First-principles data

compound & method & remark & harmonic heat capacity (100 K) [J/(g K)] & harmonic heat capacity (150 K) [J/(g K)] & harmonic heat capacity (200 K) [J/(g K)] & harmonic heat capacity (250 K) [J/(g K)] & harmonic heat capacity (300 K) [J/(g K)] & harmonic heat capacity (400 K) [J/(g K)] \\
\hline
non-crystalline Hf$_{0.31}$La$_{0.24}$Sr$_{0.24}$Al$_{0.21}$O$_{1.535}$ & r²SCAN+rVV10 & a learned potential made the glass & 0.163 & 0.233 & 0.285 & 0.324 & 0.352 & 0.387 \\